Calculated properties

formula; symmetry; functional; remark; mixing enthalpy with respect to F-43m SiC and F-43m SiGe [meV per atom]
Si2GeC; P-4m2; DFT-PBEsol; doubtful: the cell and its end members may not have kept one structure; 407.2
Si4Ge3C; P-43m, #215; AM05; doubtful: it includes the strain energy of another functional's geometry; 263.3